1. monoclinic Cu2MnGeTe2S2 (space group C2): DFT-HSE06 theoretical smallest valence-to-conduction band separation at the same k-point 1.29 eV, theoretical SOC-corrected band gap 1.24 eV
2. trigonal Y2PdPt3In2 (space group P3m1): DFT-r2SCAN palladium electric field gradient (Vzz) -5.85 ×10²¹ V/m², quadrupole asymmetry parameter for palladium 0.00, magnitude of the Pd quadrupole coupling constant 93.4 MHz, Pd NQR frequency ν_NQR (highest line) 28.0 MHz
3. Fe2Ge3O8 (space group C2/m): r²SCAN+U stiffness matrix element C44 95.1 GPa, stiffness matrix element C55 54.5 GPa, stiffness matrix element C66 28.7 GPa, stiffness matrix element C15 6.6 GPa, stiffness matrix element C25 -15.9 GPa, stiffness matrix element C35 -58.9 GPa
4. monoclinic TlNpSe2F (space group P21/m): r²SCAN+rVV10 distance to the convex hull 123 meV atom⁻¹, cohesive energy per atom 4.53 eV per atom, density ρ 7.37 g cm⁻³, spin-orbit-corrected formation energy per atom -1.779 eV per atom